At the HSE06 level, AlGa$_4$P$_4$Sb (Cm, no. 8) shows a cell parameter a of 13.12 angstrom, a unit-cell edge length b of 3.959 angstrom, a lattice constant c of 9.705 angstrom, a mass density of 4.178 g/cm³, a ⟨d$_{NN}$⟩ of 2.390 angstrom and a conventional unit-cell parameter β of 119.5 degrees. According to r2SCAN, an I dopant on a Te site (site 3 of 3) in Zn$_3$CdSeTe$_3$ (R3m, no. 160) (on 1 of 12 sublattice sites) has a cell parameter a of 4.363 angstrom, a lattice constant c of 42.54 angstrom, a doped-site bond distance d$_{avg}$, averaged over the 4 nearest neighbours of 2.883 angstrom and a relative change in mean atomic volume of 2.033 %. At the r2SCAN level, AlFeGe (P4$_2$/mmc, no. 131) shows a cell parameter a of 4.017 angstrom and a lattice constant c of 5.361 angstrom. At the PBEsol level, TiHfGe$_4$ (C2/m, no. 12) shows a cell parameter a of 9.573 angstrom, a unit-cell edge length b of 3.143 angstrom, a lattice constant c of 7.133 angstrom, a mass density of 8.614 g/cm³, a ⟨d$_{NN}$⟩ of 2.761 angstrom and a conventional unit-cell parameter β of 111.8 degrees.